DFT results

When InGa3N3As in P3m1 (+2.4% uniaxial deformation along [0001]) is calculated with DFT-PBE, the N(E) within ~0.2 eV of E_F is 0.112 states/eV per atom.